DFT results

A slab cut parallel to the (100) plane of Cd₂HgTe₃ (thickness ≈ 14 Å, indexed as {11-20} in the underlying hexagonal cell) was studied in HISS, where its electron affinity χ equals 3.77 eV. Within DFT (r2SCAN), the (001) surface of Rb2Te5 (C2/m) (5.1 Å film) is found to have an electron affinity χ of 2.53 eV. Within MS0, a (010)-oriented surface of Ag₂CdSiS₃Se (Cm) (15.7 Å thick) is found to have an electron affinity χ of 4.36 eV. Within DFT (LDA), a (100)-oriented surface of MgAg₂TiS₄ (I4̄) (14.1 Å thick) is found to have an electron affinity χ of 4.93 eV. Within DFT (r2SCAN), a (101̄0)-oriented surface of AcOH (R3̄m) (3.6 Å thick) is found to have an electron affinity χ of 1.77 eV. Within DFT (LDA), the (100) surface of Cd2Zn3S2Se3 (Imm2) (4.0 Å film) is found to have an electron affinity χ of 3.72 eV. A (112̄0)-oriented surface of InAl₃As₄ (P3m1) (10.2 Å thick) was studied in DFT (LDA), where its electron affinity χ equals 3.98 eV. Within hybrid DFT (HSE06), the (100) surface of GdCuOSe (P4/nmm) (5.8 Å film) is found to have an electron affinity χ of 2.58 eV. Within DFT (PBEsol), a (010)-oriented surface of Na₅InO₄ (Pmmn) (15.2 Å thick) is found to have an electron affinity χ of 2.19 eV. A (001)-oriented surface of Ge₅Si (P2₁) (film thickness: 11.8 Å, termination: H) was studied in DFT (r2SCAN), where its electron affinity χ equals 3.67 eV. The neutral point defect V_Se (site 1 of 2) in a sheet of ReSeTe (supercell size: 36 atoms) was studied in HSE12s+SOC, where its electron affinity χ equals 4.16 eV. Within DFT (r2SCAN), a 2D sheet of HfSSe (C2/m) (2 layers thick) is found to have an electron affinity χ of 5.12 eV.